compound; space group; theory; result
BrCaCl5Sn2; Amm2, No. 38; r2SCAN+rVV10; "density 3.91 g/cm³; cohesive energy 3.57 eV/atom"
Co3CuO12Ru4; Im-3, No. 204; DFT-r2SCAN; "density 6.91 g/cm³; energy above competing phases 154 meV/atom; cohesive energy 4.91 eV/atom; states at Fermi level 0.20 per eV per atom"
F7PdRu; Cccm, No. 66; r2SCAN+rVV10; "density 4.08 g/cm³; energy above competing phases 78 meV/atom; cohesive energy 3.62 eV/atom"
Cs2F6ScV; I4/mmm, No. 139; r2SCAN+U; "density 4.18 g/cm³; energy above competing phases 177 meV/atom"